MACE-MPA-0 (machine-learned potential) gives Sc4ZnC2Bi (P-6m2, No. 187) (remark: without LO-TO splitting) a highest zone-center phonon frequency of 420 cm⁻¹.

PET-OMAD-S (machine-learned potential) predicts that SrPtGa (P-6m2) (remark: without LO-TO splitting) has a highest zone-center phonon frequency of 210 cm⁻¹.

MACE-MPA-0 (machine-learned potential) gives MnNiN2 (I-42d, No. 122) (remark: without LO-TO splitting) a highest zone-center phonon frequency of 378 cm⁻¹.

PET-OMat-S (machine-learned potential) gives CoPt2Pd (R-3m) (remark: without LO-TO splitting) a highest zone-center phonon frequency of 248 cm⁻¹.

PET-MAD-S 1.6 (machine-learned potential) gives Ca2Cu2PAs (P-6m2) (remark: without LO-TO splitting) a highest zone-center phonon frequency of 259 cm⁻¹.

EAM (force field) predicts that Pd5Ag4 (I4/mmm) (remark: without LO-TO splitting) has a highest zone-center phonon frequency of 175 cm⁻¹.

GGA-PBEsol gives MgCoZn12 (C2/m, No. 12) (remark: without LO-TO splitting) a highest zone-center phonon frequency of 311 cm⁻¹.

GGA-PBEsol predicts that Zr3Ti3SiAs2 (P-62m, No. 189) (remark: without LO-TO splitting) has a highest zone-center phonon frequency of 454 cm⁻¹.

GGA-PBEsol predicts that HgSbAs (R3m, No. 160) (remark: without LO-TO splitting) has a highest zone-center phonon frequency of 201 cm⁻¹.

GGA-PBEsol gives Hf6In2S (Fm-3m, No. 225) (remark: without LO-TO splitting) a highest zone-center phonon frequency of 405 cm⁻¹.

GGA-PBEsol predicts that TiCu2Al (P63/mmc) (remark: without LO-TO splitting) has a highest zone-center phonon frequency of 358 cm⁻¹.

PET-OMat-S (machine-learned potential) predicts that Hf4Zr2CN5 (C2/m) (remark: without LO-TO splitting) has a highest zone-center phonon frequency of 613 cm⁻¹.

PET-MAD-S 1.6 (machine-learned potential) predicts that Ga2Al3As3Sb2 (I-4m2) (remark: without LO-TO splitting) has a highest zone-center phonon frequency of 363 cm⁻¹.

GGA-PBEsol predicts that Ga2Al2NP3 (P3m1, No. 156) (remark: without LO-TO splitting) has a highest zone-center phonon frequency of 588 cm⁻¹.

GGA-PBEsol predicts that Nb2AuC (R3m, No. 160) (remark: without LO-TO splitting) has a highest zone-center phonon frequency of 668 cm⁻¹.

GGA-PBEsol gives Sc2TiMnSi2 (P-4m2) (remark: without LO-TO splitting) a highest zone-center phonon frequency of 382 cm⁻¹.